DFT results

When Be (0001) on an AgGaTe2 (110) substrate is calculated with r2SCAN+rVV10, the minimum interfacial distance is 2.35 Å and the interface dipole potential step ΔV is 1.03 eV.
We ran r2SCAN+rVV10 on monoclinic MoO2 (010) on a SiC2N4 (111) substrate and found that its minimum interfacial distance is 1.66 Å and its interface dipole potential step ΔV is 0.828 eV.
We ran r2SCAN+rVV10 on Ta3B2 (110) on a NdRhO3 (100) substrate and found that its minimum interfacial distance is 2.03 Å and its interface dipole potential step ΔV is 0.119 eV.
We ran r2SCAN+rVV10 on tetragonal YSi2 (001) on a Li2S (110) substrate, coincidence cell 2 and found that its minimum interfacial distance is 2.59 Å and its interface dipole potential step ΔV is 1.18 eV.
We ran r2SCAN+rVV10 on TaN (10-11) [P-62m] on a SnO (001) substrate and found that its minimum interfacial distance is 2.61 Å and its interface dipole potential step ΔV is 0.203 eV.
When RuO2 (100) on a RbAgO (101) substrate is calculated with r2SCAN+rVV10, the minimum interfacial distance is 2.69 Å and the interface dipole potential step ΔV is 3.05 eV.
We ran r2SCAN+rVV10 on Ru (10-10) on an Ag2ZnSiS4 (010) substrate and found that its minimum interfacial distance is 2.31 Å and its interface dipole potential step ΔV is -0.339 eV.
We ran r2SCAN+rVV10 on Fm-3m Ag(110) on Fm-3m GeTe(110), fit 4 and found that its minimum interfacial distance is 2.90 Å and its interface dipole potential step ΔV is -0.456 eV.